Q: What does r2SCAN with broken-symmetry determinants give for the singly positively charged ClV defect in cubic SiC at a strain of (+2%, 0%, −2%)?
A: The energy of the singlet state above the triplet is 0.14 eV.